monoclinic LiAcMgN$_2$ [P2/m]
functional: DD-r2SCANH with spin-orbit coupling
offset of the lowest direct gap above the band gap computed with DD-r²SCANH: 0.07 eV

hexagonal LaMgPd [P$\bar{6}$2m], (11$\bar{2}$0) surface plane
functional: r2SCAN
E$_{surf}$: 0.92 J m-2

tetragonal BaRu$_6$O$_{12}$ [P4/n]
functional: r2SCAN
modulus of rigidity: 52 GPa
E-modulus: 139 GPa

orthorhombic Li$_2$SiTe$_3$ [Cmc2$_1$]
functional: HSE06
volume: 29.8 A^3/atom

tetragonal SrAcAlTiO$_6$ [P4$_2$/mmc]
functional: r2SCAN
magnetization M: 0.00 μB per atom

Ag4MgCd8In3Se15I [Pm], (100) surface
functional: r2SCAN
E$_{surf}$: 0.35 J m-2

cubic Nb$_2$IF$_4$ [Im$\bar{3}$m]
functional: r2SCAN+rVV10
formation energy: -2.50 eV per atom

orthorhombic HgZn$_3$Te$_4$ [Pmn2$_1$]
functional: DD-RSH-CAM with spin-orbit coupling
computed E$_g$: 1.76 eV

monoclinic MgCdIn$_2$I$_6$ [P2$_1$/m]
functional: r2SCAN+rVV10
bulk modulus K: 18 GPa

Zn6SnO8 [Fm-3m], (100) surface
functional: r2SCAN
E$_{surf}$: 0.73 J m-2

BaAg2SiSe4 [I222]
functional: r2SCAN+rVV10
bulk modulus K: 43 GPa

monoclinic Cu$_2$Si$_2$As$_2$SeS [Pm]
functional: r2SCAN
modulus of rigidity: 42 GPa
E-modulus: 108 GPa

triclinic Zn$_{16}$ReP$_7$N$_{24}$ [P1]
functional: r2SCANh
computed E$_g$: 1.68 eV

tetragonal Ga$_4$GeSb$_2$Se [I$\bar{4}$2m]
functional: r2SCAN+rVV10
volume: 26.0 A^3/atom

tetragonal La$_2$Pt$_5$B$_2$ [P4/mmm], (113) surface plane
functional: LDA
WF: 3.78 eV

tetragonal AgCuZnGeO$_4$ [I$\bar{4}$], (110) surface plane
functional: r2SCAN+rVV10
E$_{surf}$: 0.68 J m-2